DFT results

crystal, space group, system, method, result, measured
SmLuO3, Cmcm, -, DFT (PBE), density 9.01 g/cm³; energy above competing phases 83 meV/atom, -
stibivanite (VSb₂O₅), C2/c, -, r2SCAN+U, density 4.95 g/cm³; energy above competing phases 155 meV/atom, "density = 5.26 g/cm³ (stibivanite-2M, calculated from X-ray cell)"
NaRa2IO6, Fm-3m, -, DFT (r2SCAN), density 7.56 g/cm³; energy above competing phases -83 meV/atom; cohesive energy 4.17 eV/atom, -
ThMnCuSi₂, P4₂/mmc, -, DFT (PBE), density 8.02 g/cm³; energy above competing phases 36 meV/atom; cohesive energy 5.13 eV/atom; states at Fermi level 0.47 per eV per atom, -
BaCdZnBi2, Pnma, no spin, DFT (r2SCAN), density 7.65 g/cm³; cohesive energy 2.34 eV/atom; states at Fermi level 0.026 per eV per atom, -
KCuZnF₆, Imma, -, DFT (r2SCAN), density 3.61 g/cm³; cohesive energy 3.60 eV/atom, -
Na₃ScO₃, R-3c, -, DFT (r2SCAN), density 3.16 g/cm³; cohesive energy 4.54 eV/atom, -
iron(III) oxide, C2/c, -, r2SCAN+U, density 4.97 g/cm³, "Fe2O3 (hematite, R-3c): density = 5.26 g/cm³ (from specific gravity)"
K₃Ru₄P₅, Cmcm, -, r2SCAN+rVV10, density 3.95 g/cm³; energy above competing phases 94 meV/atom; cohesive energy 4.53 eV/atom; states at Fermi level 0.28 per eV per atom, -
HoMnC₂, Amm2, -, DFT (r2SCAN), density 8.10 g/cm³; energy above competing phases -13 meV/atom; states at Fermi level 0.31 per eV per atom, -
La₃Pt₂, P4/mbm, -, DFT (PBE), density 9.80 g/cm³; energy above competing phases 41 meV/atom; cohesive energy 5.68 eV/atom; states at Fermi level 0.93 per eV per atom, -
LiTcO4, F-43m, -, DFT (PBE), density 1.83 g/cm³; energy above competing phases -191 meV/atom; cohesive energy 5.24 eV/atom, -
Mn₂Al₂O₅(OH)₃, Pm, -, r2SCAN+rVV10, density 4.19 g/cm³; energy above competing phases 31 meV/atom; cohesive energy 5.16 eV/atom, -
Pd₄Zn₃Al, P4/mmm, -, DFT (r2SCAN), density 9.61 g/cm³; energy above competing phases 7 meV/atom; cohesive energy 3.72 eV/atom; states at Fermi level 0.29 per eV per atom, -
Mn₃Al₈O₁₈, P-1, -, r2SCAN+U, density 4.26 g/cm³; energy above competing phases 16 meV/atom, -
tetragonal aluminium sulfide, -, without spin polarization, DFT (r2SCAN), density 2.69 g/cm³; cohesive energy 4.45 eV/atom, "Al2S3 (P61): cohesive energy = 4.59 eV per atom (heats of formation); Al2S3 (wurtzite, P63mc): density = 2.55 g/cm³"